First-principles data

r²SCAN+rVV10 + harmonic transition-state theory on rescaled r²SCAN geometries and vibrations gives interstitial H (H_i) diffusion in tungsten disilicide (I4/mmm) (without tunneling correction, along the fastest diffusion direction, parallel to the (001) plane, p(H2) = 1 bar, dilute-solution approximation, compound formation ignored) (remark: not checked against measurements) a log10 of the permeability in atoms/(m s) (100 °C) of -5.0, a log10 of the permeability in atoms/(m s) (400 °C) of 5.9 and a log10 of the permeability in atoms/(m s) (800 °C) of 10.9.

r²SCAN + harmonic transition-state theory gives interstitial Br (Br_i) diffusion in tantalum carbide (Fm-3m) (resting configuration: Br substitutes for C and expels it, in 1 bar HBr + 1 bar H2, ideal dilute solution without compound formation) (remark: not checked against measurements; the small cell strains the interstitial, raising its energy; the small cell strains the saddle, raising its energy; a lower path may have been missed) a log10 of the permeability in atoms/(m s) (100 °C) of -194.3, a log10 of the permeability in atoms/(m s) (400 °C) of -100.3 and a log10 of the permeability in atoms/(m s) (800 °C) of -56.6.

RPBE + harmonic transition-state theory on rescaled r²SCAN geometries and vibrations predicts that interstitial F (F_i) diffusion in vanadium carbide (Fm-3m) (ground state F on a C site with the C atom pushed out, 1 bar F2, dilute limit, no compound formation) (remark: not checked against measurements; run without spin, though r2SCAN would give the crystal moments; the small cell strains the saddle, raising its energy; a lower path may have been missed) has a log10 of the permeability in atoms/(m s) (100 °C) of -31.8, a log10 of the permeability in atoms/(m s) (400 °C) of -9.0 and a log10 of the permeability in atoms/(m s) (800 °C) of 1.6.

PBEsol + harmonic transition-state theory on rescaled r²SCAN geometries and vibrations predicts that interstitial O (O_i) diffusion in niobium diboride (P6/mmm) (direction of maximum diffusivity, lying in (001), in 1 bar H2O + 1 bar H2, extrapolated from the dilute limit ignoring compound formation) (remark: not checked against measurements; the real crystal is probably full of vacancies, unlike this ideal one) has a log10 of the permeability in atoms/(m s) (100 °C) of -50.0, a log10 of the permeability in atoms/(m s) (400 °C) of -18.8 and a log10 of the permeability in atoms/(m s) (800 °C) of -4.3.